Calculated properties

Task: estimate the r2SCAN meta-GGA result for Ti$_6$IrPt (Pm-3).
Answer: interband ε$_2$ at 3 eV 11 and interband ε$_2$ at 5 eV 9.4

Q: What does r2SCAN meta-GGA give for PtRuMg₄Si₂ (P6̄m2)?
A: The interband ε$_2$ at 3 eV is 12 and the interband ε$_2$ at 5 eV is 8.8.

Task: estimate the r2SCAN meta-GGA result for Sr$_4$RhAu (P4/mmm).
Answer: interband ε$_2$ at 0.5 eV 38, interband ε$_2$ at 0.75 eV 33, interband ε$_2$ at 1 eV 26, interband ε$_2$ at 1.25 eV 24, interband ε$_2$ at 1.5 eV 25 and interband ε$_2$ at 2 eV 12

Task: estimate the r2SCAN meta-GGA result for Sr$_2$Pd$_2$In (C2/c).
Answer: interband ε$_2$ at 0.5 eV 62, interband ε$_2$ at 0.75 eV 51, interband ε$_2$ at 1 eV 37, interband ε$_2$ at 1.25 eV 31, interband ε$_2$ at 1.5 eV 20 and interband ε$_2$ at 2 eV 12

Q: What does r2SCAN meta-GGA give for NbPdAl (Cmcm)?
A: The interband ε$_2$ at 3 eV is 15 and the interband ε$_2$ at 5 eV is 9.7.

Q: What does r2SCAN+rVV10 give for Ca$_2$Sc$_2$Bi$_2$As (I4/mmm)?
A: The interband ε$_2$ at 3 eV is 13 and the interband ε$_2$ at 5 eV is 5.8.

Task: estimate the r2SCAN meta-GGA result for Ca2Au3Al4Ge2 (Cmmm).
Answer: interband ε$_2$ at 3 eV 14 and interband ε$_2$ at 5 eV 6.1

Q: What does r2SCAN meta-GGA give for Sc$_3$Mg (Immm)?
A: The interband ε$_2$ at 3 eV is 6.9 and the interband ε$_2$ at 5 eV is 4.5.

Task: estimate the r2SCAN meta-GGA result for LaTiTaIr$_2$ (I-4m2).
Answer: interband ε$_2$ at 0.5 eV 37, interband ε$_2$ at 0.75 eV 29, interband ε$_2$ at 1 eV 24, interband ε$_2$ at 1.25 eV 22, interband ε$_2$ at 1.5 eV 22 and interband ε$_2$ at 2 eV 21

Q: What does r2SCAN meta-GGA give for Ti$_4$MoSe$_4$ (I4/m)?
A: The interband ε$_2$ at 3 eV is 11 and the interband ε$_2$ at 5 eV is 6.9.

Q: What does r2SCAN meta-GGA give for ZrTaCu$_2$Ge$_4$ (P4mm)?
A: The interband ε$_2$ at 3 eV is 18 and the interband ε$_2$ at 5 eV is 13.

Task: estimate the r2SCAN meta-GGA result for V$_2$Co$_2$Zn (P4/mbm).
Answer: interband ε$_2$ at 3 eV 26 and interband ε$_2$ at 5 eV 7.3

Task: estimate the r2SCAN meta-GGA result for Au$_3$Zn$_2$ (Fdd2).
Answer: interband ε$_2$ at 3 eV 9.3 and interband ε$_2$ at 5 eV 4.0

Q: What does r2SCAN meta-GGA give for CaLaPd10 (Pmmm)?
A: The interband ε$_2$ at 3 eV is 12 and the interband ε$_2$ at 5 eV is 6.1.

Q: What does r2SCAN meta-GGA give for Sr2MgAg3Ge4 (P-4m2)?
A: The interband ε$_2$ at 3 eV is 10 and the interband ε$_2$ at 5 eV is 6.0.

Task: estimate the r2SCAN meta-GGA result for Ta$_3$Al$_2$ (P4$_1$32).
Answer: interband ε$_2$ at 0.5 eV 69, interband ε$_2$ at 0.75 eV 39, interband ε$_2$ at 1 eV 35, interband ε$_2$ at 1.25 eV 34, interband ε$_2$ at 1.5 eV 32 and interband ε$_2$ at 2 eV 29

Q: What does r2SCAN meta-GGA give for YSc$_2$HfP$_4$ (P2/m)?
A: The interband ε$_2$ at 3 eV is 12 and the interband ε$_2$ at 5 eV is 9.1.

Q: What does r2SCAN meta-GGA give for La$_8$CoNi$_2$Ru (P2/m)?
A: The interband ε$_2$ at 0.5 eV is 46, the interband ε$_2$ at 0.75 eV is 38, the interband ε$_2$ at 1 eV is 38, the interband ε$_2$ at 1.25 eV is 32, the interband ε$_2$ at 1.5 eV is 26 and the interband ε$_2$ at 2 eV is 19.

Task: estimate the r2SCAN meta-GGA result for La2Al3Ge (R-3m).
Answer: interband ε$_2$ at 3 eV 18 and interband ε$_2$ at 5 eV 7.6

Task: estimate the r2SCAN meta-GGA result for BaCaSn$_4$ (F-43m).
Answer: interband ε$_2$ at 0.5 eV 369, interband ε$_2$ at 0.75 eV 109, interband ε$_2$ at 1 eV 46, interband ε$_2$ at 1.25 eV 22, interband ε$_2$ at 1.5 eV 17 and interband ε$_2$ at 2 eV 11

Task: estimate the r2SCAN meta-GGA result for Ta$_3$Be$_2$ (P4/mbm).
Answer: interband ε$_2$ at 0.5 eV 77, interband ε$_2$ at 0.75 eV 45, interband ε$_2$ at 1 eV 31, interband ε$_2$ at 1.25 eV 23, interband ε$_2$ at 1.5 eV 20 and interband ε$_2$ at 2 eV 13

Q: What does r2SCAN meta-GGA give for TbGa$_2$ (P6/mmm)?
A: The interband ε$_2$ at 0.5 eV is 9.2, the interband ε$_2$ at 0.75 eV is 8.1, the interband ε$_2$ at 1 eV is 7.3, the interband ε$_2$ at 1.25 eV is 11, the interband ε$_2$ at 1.5 eV is 17 and the interband ε$_2$ at 2 eV is 11.

Q: What does r2SCAN meta-GGA give for La2Ir2In3 (C2/m)?
A: The interband ε$_2$ at 0.5 eV is 43, the interband ε$_2$ at 0.75 eV is 40, the interband ε$_2$ at 1 eV is 33, the interband ε$_2$ at 1.25 eV is 22, the interband ε$_2$ at 1.5 eV is 19 and the interband ε$_2$ at 2 eV is 16.

Q: What does r2SCAN meta-GGA give for Y$_4$Pd$_3$Ga$_{16}$ (P4/mmm)?
A: The interband ε$_2$ at 3 eV is 19 and the interband ε$_2$ at 5 eV is 8.5.

Task: estimate the r2SCAN meta-GGA result for La$_3$Cu$_3$Ga$_2$ (Cmcm).
Answer: interband ε$_2$ at 3 eV 8.6 and interband ε$_2$ at 5 eV 7.9

Task: estimate the r2SCAN meta-GGA result for Y$_2$Ir$_3$CuGa$_4$ (P-4m2).
Answer: interband ε$_2$ at 3 eV 11 and interband ε$_2$ at 5 eV 7.6

Task: estimate the r2SCAN meta-GGA result for Y$_3$RhIr$_2$Zn$_3$ (P-62m).
Answer: interband ε$_2$ at 0.5 eV 48, interband ε$_2$ at 0.75 eV 46, interband ε$_2$ at 1 eV 32, interband ε$_2$ at 1.25 eV 38, interband ε$_2$ at 1.5 eV 38 and interband ε$_2$ at 2 eV 21

Task: estimate the r2SCAN meta-GGA result for Zr3OsCu (Cmcm).
Answer: interband ε$_2$ at 0.5 eV 66, interband ε$_2$ at 0.75 eV 65, interband ε$_2$ at 1 eV 47, interband ε$_2$ at 1.25 eV 31, interband ε$_2$ at 1.5 eV 30 and interband ε$_2$ at 2 eV 24

Task: estimate the r2SCAN meta-GGA result for Sc2Ir4GaAl (P4/mmm).
Answer: interband ε$_2$ at 0.5 eV 38, interband ε$_2$ at 0.75 eV 31, interband ε$_2$ at 1 eV 36, interband ε$_2$ at 1.25 eV 36, interband ε$_2$ at 1.5 eV 34 and interband ε$_2$ at 2 eV 30

Task: estimate the r2SCAN meta-GGA result for NbW (Cmmm).
Answer: interband ε$_2$ at 3 eV 20 and interband ε$_2$ at 5 eV 23

Task: estimate the r2SCAN meta-GGA result for BaSr$_4$Al$_5$Sn (P-6m2).
Answer: interband ε$_2$ at 0.5 eV 23, interband ε$_2$ at 0.75 eV 24, interband ε$_2$ at 1 eV 20, interband ε$_2$ at 1.25 eV 29, interband ε$_2$ at 1.5 eV 20 and interband ε$_2$ at 2 eV 22

Q: What does r2SCAN meta-GGA give for TiTaRh (Cmcm)?
A: The interband ε$_2$ at 0.5 eV is 82, the interband ε$_2$ at 0.75 eV is 62, the interband ε$_2$ at 1 eV is 46, the interband ε$_2$ at 1.25 eV is 40, the interband ε$_2$ at 1.5 eV is 34 and the interband ε$_2$ at 2 eV is 27.